DFT results

WTiSiC3 (P3m1) by hybrid DFT (HSE06) => theoretical electronic band gap 0.00 eV
AgNi2AsO6 (R3), spins alternating (10-11) planes by DFT (PBEsol) => mean atomic volume 10.1 Å³ per atom
MnZnF4 (P-1) by DFT (PBEsol) (remark: not the ground state) => formation energy per atom -2.26 eV/atom
MgAg2C2O6 (P-3) by mBEEF (remark: doubtful) => direction-averaged hole mass m_h (harmonic mean) 2.285 mₑ
La3SeO3 (R-3), on the lattice of La3SO3 by DFT (PBEsol) (remark: doubtful: the gap is so narrow that the bands may be crossed or inverted) => theoretical direct gap E_g,dir 0.337 eV
CsLi2AsO4 (I-42m) by MACE-MPA-0+D3(BJ) (machine-learned potential) => mean atomic volume 14.8 Å³ per atom
Cd3HgSe4 (R3m) by DFT (r2SCAN) => elastic stiffness coefficient c13 36.43 GPa, elastic stiffness coefficient c33 80.10 GPa, elastic stiffness coefficient c44 12.81 GPa, Poisson's ratio (Voigt–Reuss–Hill average) 0.368, polycrystalline P-wave velocity 3.409 km s⁻¹, v_t (polycrystal) 1.558 km s⁻¹
WTi2Si2C5 (R3m) by DFT (PBEsol) => formation energy per atom 0.06 eV/atom
Pb7SnS6Se2 (P2/m), -1.5% biaxial strain in the (100) plane by DFT (r2SCAN) => mean atomic volume 26.6 Å³ per atom
Pd4NiAgSn2 (P4/nmm) by DFT (PBEsol) => formation energy per atom -0.39 eV/atom
C6N6O3 (P21), +0.75% biaxial strain in the (001) plane by HSE06+D3(BJ) => theoretical electronic band gap 3.78 eV
Ge4Si5C3 (Cm) by DFT (PBEsol) => DOS near E_F (about ±0.4 eV) 0.308 states/eV per atom
Ba3In4O9 (R32) by LAK => theoretical electronic band gap 2.52 eV
Ir2SbAsS2 (P2_1) by hybrid DFT (HSE06) => mean atomic volume 17.3 Å³ per atom
WTiSi2 (Pmn2_1), -2.4% biaxial strain in the (010) plane by PET-MAD-S 1.6 (machine-learned potential) (remark: doubtful: it relaxed to a cell whose proportions differ from the given one's by over 8%) => energy difference ΔE with respect to the unstrained lattice 17.25 meV per atom, average in-plane stress (tensile positive) -8.121 GPa
Ni5SnP (P4/mmm) by DFT (PBEsol) => compression modulus 199 GPa
Fe4IrIn5 (P4/mmm) by DFT (PBEsol) (remark: doubtful: the average over energy may be far from the value at the Fermi level itself, and can even change the other way) => DOS near E_F (about ±0.2 eV) 1.083 states/eV per atom
Hf3B2 (P4/mbm) by AM05 => DOS near E_F (about ±0.2 eV) 0.949 states/eV per atom
AuAg (I4_1/amd), started as I41/amd by DFT (PBEsol) => compression modulus 146 GPa
CuSn6Sb2 (P-62m) by DFT (r2SCAN) => theoretical electronic band gap 0.00 eV
spinel Ni2GeO4, at 5 GPa by DFT (r2SCAN) => mean atomic volume 9.7 Å³ per atom
HfO3 (Cmcm), -0.5% biaxial strain in the (010) plane by r²SCAN+D3(BJ) => lattice parameter a 3.975 Å, b 14.46 Å, c lattice constant 3.192 Å, calculated density 8.200 g/cm³, ⟨d_NN⟩ 1.820 Å, smallest first-neighbour distance of oxygen 1.505 Å
AuAg2Sn2 (Pmma), on the lattice of AuCo2Sn2 by DFT (PBEsol) => DOS near E_F (about ±0.2 eV) 0.319 states/eV per atom
ordered In0.5Sc0.5N (P3m1) by DFT (r2SCAN) => electron band mass 0.17 mₑ